DFT results

vacancy-ordered double perovskite cesium hexachloroplatinate | r2SCAN+rVV10 | density ρ 4.30 g/cm3 | signed distance to the hull of all other phases (positive above) -194 meV per atom | E$_{coh}$ 3.32 eV atom⁻¹ [lab value: density 4.197 g/cm³]
AgHgSI (space group I212121) | hybrid DFT (HSE06) | theoretical electronic band gap 1.6 eV
orthorhombic SrMgSi (space group No. 62) | DFT (r2SCAN) | density ρ 3.05 g/cm3 | signed distance to the hull of all other phases (positive above) 12 meV per atom | E$_{coh}$ 3.19 eV atom⁻¹
cubic Pu$_3$Si (space group No. 221) | DFT (r2SCAN) | magnetization M 4.4 μB per atom
zinc-blende HgS | DFT (r2SCAN) | density ρ 7.42 g/cm3 | E$_{coh}$ 1.92 eV atom⁻¹ | total DOS at the Fermi energy 0.004 per eV per atom [lab value: density 7.73 g/cm³ (cubic, black, 293 K), cohesive energy 95 kcal/mol (four-coordinate structure)]
BiPtTe5Br3 (space group Cc) | r2SCAN+D4 | ΔH$_f$ -0.4 eV atom⁻¹
Mg2SnSiP4 (space group I-42m) | r2SCANh | ΔH$_f$ -0.4 eV atom⁻¹
Tl2HgSnTe4 (space group I-42m) | hybrid DFT (HSE06) | theoretical smallest direct gap 1.01 eV
Al4CO4 (space group Cmc21) | DFT (PBE) | magnetization M 0.0 μB per atom
hexagonal KLi$_3$Co$_2$In$_6$ (space group No. 191) | a learned potential, which relaxed it where DFT didn't | volume after relaxation with a machine-learning potential only 19.42 Å3/atom | formation energy of the structure optimised solely with a machine-learnt potential -0.129 eV atom⁻¹ | ΔE$_{hull}$ from MLFF-only structural relaxation 92 meV per atom
cubic K$_2$TeCl$_6$ | hybrid DFT (HSE06) | theoretical electronic band gap 3.1 eV
tetragonal CdFeMo$_2$O$_8$ (space group No. 82) | DFT (r2SCAN) | ΔH$_f$ -1.9 eV atom⁻¹
hexagonal Lu$_2$CS (space group No. 194) | DFT (r2SCAN) | ΔH$_f$ -1.5 eV atom⁻¹
Ca2VO4 (space group Cmce) | r2SCAN+U+rVV10 | cell volume per atom 12 Å3/atom
monoclinic Rb$_2$NiBr$_6$ (space group No. 11) | r2SCAN+rVV10 | ΔH$_f$ -1.1 eV atom⁻¹
rock-salt ThN (space group No. 225) | r2SCAN+rVV10 | density ρ 11.93 g/cm3 | E$_{coh}$ 7.37 eV atom⁻¹ | total DOS at the Fermi energy 0.503 per eV per atom [lab value: density 11.9 g/cm³, cohesive energy 1426 kJ/mol (heats of formation)]